r2SCAN run on interstitial H in amorphous In-Ga-Zn-O with an In:Ga:Zn atomic ratio of 3:1:2, charge: +1, species: hydroxyl, metal neighbors of O: Zn 2.01 Å, Ga 2.04 Å, Zn 2.23 Å, H to next O: 1.75 Å (remark: a learned potential made the glass; this method's wavenumbers just missed their lab check) finished: calculated harmonic O-H stretch frequency = 3270 cm-1, oxygen–hydrogen bond length = 0.987 Å, net atomic charge of H from Bader analysis = 0.61 e
r2SCAN run on amorphous oxide with a metal composition of In:Ga:Zn = 2:2:1, In atom (bonded to 5 O; 2.84 Å from the defect) at interstitial H (charge -1; as H on metal; nearest metals Zn at 1.6 Å, In at 2.1 Å, Ga at 2.7 Å, In at 2.8 Å and In at 3.3 Å) (remark: such values missed their lab check, which had only other elements; a learned potential made the glass; usually not the lowest form at this charge; includes a lasting rearrangement of the glass) finished: ¹¹⁵In quadrupolar coupling constant C_Q = -227 MHz, quadrupolar asymmetry = 0.68
r2SCAN + SOC + Boltzmann transport with a constant relaxation time run on rhombohedral Sn4As3 (space group #166), r2SCAN-optimized geometry (remark: the same calculation in r2SCAN missed its lab check on Hall coefficients for a constant mean free path; without dispersion, so weakly bound layers or chains may lie too far apart; the mean Hall coefficient's sign depends on the scattering that is assumed) finished: weak-field ordinary Hall coefficient at 295 K with the magnetic field along the a axis = -1.95 ×10⁻¹⁰ m³/C, 295 K low-field ordinary Hall coefficient (B along c, electrons negative, holes positive) = -3.32 ×10⁻¹⁰ m³/C, orientation-averaged normal Hall coefficient at 295 K (low field, negative for n-type conduction) = -2.40 ×10⁻¹⁰ m³/C
B2GP-PLYP-D3(BJ)//ωB97X-D3(BJ) run on gaseous SiCl2(NH3), name: amminedichlorosilicon (remark: not checked against measurements) finished: IP_vert = 8.50 eV, IP_ad = 7.68 eV, adiabatic EA with the anion optimized to a complex of weakly interacting fragments = 0.55 eV, vertical detachment energy of the anion (weakly bound fragments) = 1.65 eV
r2SCAN run on amorphous oxide with a metal composition of In:Ga:Zn = 1:3:6, H atom (neighbours Zn at 1.70 Å (which has 4 O), Zn at 1.70 Å (4 O); nearest O at 2.38 and 2.62 Å) at interstitial H (charge 0; as H on metal; nearest metals Zn at 1.7 Å, Zn at 1.7 Å, Zn at 2.6 Å, Zn at 3.3 Å and Ga at 3.4 Å) (remark: a learned potential made the glass; the structure isn't a minimum in HSE06; this form is never the stable one in HSE06) finished: isotropic hyperfine coupling a_iso(¹H) = 302 MHz, smallest-magnitude principal value of the ¹H hyperfine tensor = 300 MHz, intermediate-magnitude principal value of the ¹H hyperfine tensor = 302 MHz, ¹H HFCC (largest-magnitude principal component) = 304 MHz
PBEsol + Boltzmann transport with a constant mean free path run on rhombohedral PtTe (space group #166), r2SCAN-optimized geometry (remark: the same calculation in r2SCAN missed its lab check; without dispersion, so weakly bound layers or chains may lie too far apart) finished: apparent charge-carrier density from the modulus of the mean Hall constant at 295 K = 3.61 ×10²² cm⁻³, μ_Hall/ℓ (T = 295 K, MFP ℓ in nm) = 1.43 cm²/Vs
ωB97M-V//ωB97X-D3(BJ) run on gaseous TaCl4(NH2), name: amidotetrachlorotantalum finished: Ta 5d component of the MO hosting the attached electron after geometry relaxation of the anion = 72 %, Cl 3p component of the MO hosting the attached electron after geometry relaxation of the anion = 17 %, H 1s component of the MO hosting the attached electron after geometry relaxation of the anion = 4 %, residual weight of the relaxed anion's extra-electron orbital after projecting out the occupied free-atom shells = 7 %, root-mean-square orbital radius r_rms of the excess electron (relaxed anion) = 1.7 Å
DD-PBE0 on HSE06 geometries run on monoclinic hafnium dioxide, hafnium vacancy defect paired with an oxygen vacancy defect (Vac_Hf–Vac_O), charge -1, spin 1/2, on the O site with 3 Hf at a mean 2.08 Å, about C1 symmetry, nucleus: O with 2 Hf at 2.12 to 2.19 Å, with the most spin (remark: this charge is never the stable one) finished: isotropic hyperfine interaction with the oxygen-17 nucleus = -43.3 MHz, A_dip(¹⁷O) (A∥ = A_iso + 2A_dip) = -128 MHz, CQ(¹⁷O) = -15.1 MHz, Voronoi spin population of the atom = 0.876 electrons
r2SCAN+rVV10//rev-vdW-DF2 run on reaction (MeCp)* → cyclo[C(CH2)CHCHCHCH]* + H* on Si-terminated PtSi(011) (axes b < a < c) (remark: not checked against measurements) finished: ΔEr (each adsorbed species calculated separately) = -0.91 eV
r2SCAN + SOC + Boltzmann transport with a constant mean free path run on rock-salt SnAs (space group Fm-3m), r2SCAN structure (remark: not checked against measurements) finished: three-axis-averaged transverse orbital Δρ/ρ(0) at Bℓ = 100 T nm (ℓ the mean free path) = 0.24 %, three-axis-averaged transverse orbital Δρ/ρ(0) at Bℓ = 1000 T nm (ℓ the mean free path) = 9.0 %, three-axis-averaged longitudinal orbital magnetoresistance at Bλ = 100 T·nm = 0.059 %, three-axis-averaged longitudinal orbital magnetoresistance at Bλ = 1000 T·nm = 3.4 %
ωB97X-D3(BJ) run on gas-phase reaction Al(CH3CH(CH3)O)(CH3)2 + cyclo[CH2SiH2CH2SiH2] → Al(CH2SiH2CH2SiH2OCH(CH3)2)(CH3)2, second reactant: a molecular model of a carbosilane ring of two Si; surface modeled: a low-k organosilicate (remark: the new group bends back onto the metal, which a surface may not allow; the bond is only partly broken in the product) finished: distance in the product between the formerly bonded Al and O atoms = 1.98 Å, Mayer bond order between the formerly bonded Al and O atoms in the product = 0.40, interatomic distance R(Al-C) of the newly created bond in the product = 1.99 Å, Mayer bond order of the new Al-C bond in the product = 0.90, interatomic distance R(Si-O) of the newly created bond in the product = 1.70 Å, Mayer bond order of the new Si-O bond in the product = 0.86
r2SCAN+rVV10 run on freestanding (112)-oriented tetragonal ZrO2 (P42/nmc) thin film with a thickness of 4 cation layers, Miller indices referred to a 3.6 × 3.6 × 5.2 Å cell, clean surface (remark: not checked against measurements; the film left that phase as it relaxed, and what it became depends on the search) finished: surface excess energy per unit area relative to the parent crystal, averaged over both sides = 1.657 J m-2, excess energy over the monoclinic bulk crystal (space group P21/c) = 1017.4 meV per cation, magnitude of the vacuum-level step across the film = 0.00 eV
RPBE//rev-vdW-DF2 run on Langmuir–Hinshelwood step SiCH3* + H* → CH4* + Si* on Si-terminated NiSi2(111) finished: energy barrier measured from the isolated adsorbed reactants = 1.92 eV
ωB97M-V//ωB97X-D3(BJ) run on gas-phase dissociative ionization e⁻ + Si(NMe2)3(OEt) → Si(NMe2)2(OEt) + NMe2⁺ + 2 e⁻ (remark: not checked against measurements; a ground state's spin is unsure; the ion is taken intact, though it has a lower isomer) finished: thermochemical threshold at 0 K = 13.20 eV
LAK on r2SCAN geometries run on Ga-Zn-O in the amorphous phase (Ga:Zn at. ratio 2:1), Ga atom (with a share of the trapped electrons; neighbours O at 1.89 and 1.90 Å; H at 1.58 Å; nearest metal Ga at 2.40 Å; 1.3 Å from the defect) at an O vacancy holding one H (charge -1; as H on metal; the missing O was bonded to 2 Ga and 1 Zn; nearest metals Ga at 1.3 Å, Ga at 2.0 Å, Zn at 2.1 Å, Ga at 3.1 Å and Ga at 3.3 Å) (remark: such values missed their lab check; a learned potential made the glass; metals trap two of the electrons, and in HSE06 such forms are almost never as stable as charge +1) finished: ⁷¹Ga QCC (C_Q) = -21.9 MHz, quadrupolar asymmetry = 0.87
r2SCAN run on low-density non-crystalline InGaZnO4 (mass density 5.24 g/cm³), O atom (bonded to 2 In and 1 Zn; 3.59 Å from the defect) at an O vacancy holding one H (charge +1; as H on metal; the missing O was bonded to 1 In and 2 Zn; nearest metals In at 1.9 Å, Zn at 2.2 Å, Zn at 2.3 Å, Zn at 3.3 Å and In at 4.1 Å) (remark: not checked against measurements; a learned potential made the glass; includes a lasting rearrangement of the glass; without the cell's charged background, about 0.2 eV higher per unit of positive charge; with the core hole its sign may differ) finished: initial-state O 1s core-level binding energy shift relative to the O average in the defect-free film = -0.98 eV, initial-state chemical shift of the O 1s XPS binding energy from the same atom's defect-free value = -0.14 eV
ωB97M-V//r2SCAN+rVV10 run on WF6 on the dehydroxylated, siloxane-bridged α-quartz SiO2(0001) surface, non-dissociative adsorption, θ = 0.70 nm⁻² (remark: not checked against measurements) finished: adsorption energy (negative if bound) = -0.28 eV
PBEsol run on C54 titanium disilicide, vacancy-assisted diffusion of substitutional zinc on titanium sites, path: the lowest for long-range travel along one line (remark: not checked against measurements) finished: lowest principal component of the activation elastic dipole tensor, transition state minus the orientation average of the ground state (positive if the crystal expands) = 2.8 eV, intermediate principal value of the saddle-point elastic dipole tensor relative to the orientation-averaged ground state (positive = expansive) = 9.6 eV, max. principal value of the migration dipole tensor, transition state minus orientational average of the ground state (> 0 for expansion) = 15.7 eV
scalar-relativistic r2SCAN run on pair of neutral Si atoms in vacuum, lowest-energy state found, classical scattering from the repulsive branch, as a function of c.m. collision energy (remark: not checked against measurements) finished: cross section for momentum transfer at an energy of 100 eV = 2.73 Å², cross section for momentum transfer at an energy of 300 eV = 1.46 Å², cross section for momentum transfer at an energy of 1000 eV = 0.677 Å², cross section for momentum transfer at an energy of 3000 eV = 0.268 Å²
rev-vdW-DF2 run on CH3NCH2/NiSi(111) with mixed Ni/Si termination finished: d(C_ads–Si_surf), shortest = 1.95 Å, d(N_ads–Si_surf), shortest = 1.94 Å, carbon–hydrogen bond length in the adsorbate = 1.10 Å, longest C-N bond length in the adsorbate = 1.51 Å
harmonic transition-state theory on r2SCAN+rVV10//rev-vdW-DF2 run on the reaction NH3* + Cl* → NH2* + HCl* on Mo(110) (remark: the same calculation in rev-vdW-DF2 missed its lab check on barriers; probably too high; only an estimate, as no saddle converged) finished: log10 of the forward rate coefficient in s⁻¹ per surface site at 200 °C, for unit coverages of the reactants = -5.1, log10 of the forward rate coefficient in s⁻¹ per surface site at 300 °C, for unit coverages of the reactants = -1.8, log10 of the forward rate coefficient in s⁻¹ per surface site at 400 °C, for unit coverages of the reactants = 0.5, log10(k_rev/s⁻¹) at 300 °C, per site at unit coverages = 11.9
r2SCAN+rVV10 run on bare ruthenium(0001), HfCl4 adsorbed on a full inhibitor layer of bis(dimethylamino)dimethylsilane (bound by SiMe2(NMe2)2 → SiC6H17N2* + ½ H2; 1.9 per nm²), less one molecule per cell,, in-plane cell area 1.57 nm² (remark: not checked against measurements) finished: non-dissociative adsorption energy (negative if bound) = -3.17 eV
r2SCAN+rVV10 run on Pt(111) with 0.9 Cl/nm² on the terrace, etch step *PtCl3 + *Cl → PtCl4(g) (the Pt is an adatom, and takes Cl from the terrace), 1.07 nm² slab cell (remark: not checked against measurements; its electronic state is in doubt; the open-shell product is less sure) finished: max_(i<j) (Ej − Ei) along the reaction path, including desorption = 4.96 eV
HSE06 run on rutile TiO2 (space group P42/mnm), vacancy of O, charge +1, spin 1/2, about Cs symmetry, nucleus: Ti with 5 O at 1.75 to 1.98 Å, 2.84 Å from the atom with the most spin (remark: hardly checked against measurements for such a metal; the defect's images may have set the spin's place; its structure isn't quite that of the measured centre; the orbital term is left out, and may be large) finished: dipolar hyperfine constant T for ⁴⁷Ti (A∥ = a_iso + 2T) = -0.79 MHz
ωB97X-D3(BJ) run on gaseous SiF(NH2)⁻, doublet, anion of: amidofluorosilicon (remark: the ion is at best metastable) finished: net atomic charge of silicon in the Hirshfeld scheme = -0.37 e, net atomic charge of fluorine in the Hirshfeld scheme = -0.33 e, Hirshfeld charge on the NH2 ligand = -0.29 e, Hirshfeld Nα − Nβ for the Si atom = 0.85, Hirshfeld Nα − Nβ for the F atom = 0.06, Hirshfeld spin density on the amido ligand = 0.09
r2SCAN+rVV10 run on free-standing monolayer 1H-WS2 with two S vacancies, one in each face and as close as they can be, in a periodic sheet of 79 atoms finished: total spin magnetic moment = 0.00 μB, radius of the widest straight channel through the sheet (to the nuclei) = 1.74 Å, largest displacement of an atom as the defect relaxes = 0.20 Å
HSE06 on r2SCAN geometries run on amorphous oxide with a metal composition of In:Ga:Zn = 2:1:2, O atom (neighbours Ga at 1.80 Å (which has 4 O), Zn at 1.91 Å (4 O), Zn at 1.94 Å (4 O); 3.54 Å from the defect) at an O vacancy (charge +2; the missing O was bonded to 1 In and 3 Zn; nearest metals Zn at 1.8 Å, Zn at 2.7 Å, In at 3.1 Å, Zn at 3.5 Å and Ga at 3.6 Å) (remark: such values missed their lab check; a learned potential made the glass; includes a lasting rearrangement of the glass; the sign means little, as η is near 1) finished: electric quadrupole coupling constant C_Q of the O-17 nucleus = -4.79 MHz, quadrupolar asymmetry = 0.97
r2SCAN-D4//ωB97X-D3(BJ) run on the gas-phase dissociative electron attachment e⁻ + Nb(vinyl)F4 → Nb(vinyl)F3 + F⁻ (remark: not checked against measurements) finished: thermochemical threshold at 0 K = 2.17 eV
LDA run on wurtzite Ga0.75Sc0.25N with In on 8.33% of the cation sites, stress-free, one quasi-random Ga32Sc12In4N48 cell (remark: the same calculation in r2SCAN+rVV10 missed its lab check) finished: in-plane optical dielectric constant (perpendicular to c) = 6.16, εzz^∞ (z ∥ c) = 6.37
ωB97X-D3(BJ) run on gaseous Mo(MeCp)(CO)2(NO)⁻, doublet, anion of: dicarbonyl(methylcyclopentadienyl)(nitrosyl)molybdenum finished: zero point energy (ZPE) = 3.690 eV
ωB97M(2)//PBE0-D3(BJ) run on gas-phase reaction Si(NHEt)(NMe2)3 → Si(NH2)(NMe2)3 + C2H4 (remark: not checked against measurements) finished: single-step enthalpy barrier at 298 K = 290.6 kJ mol⁻¹
r2SCAN+rVV10 run on polar orthorhombic (Pca21) Hf0.5Zr0.5O2 with Ti on 6.25% of the cation sites, (001) film at -1% biaxial strain, one quasi-random Hf15Zr15Ti2O64 cell finished: CN_eff(O) = 3.4, d_mean(O), bond length = 2.119 Å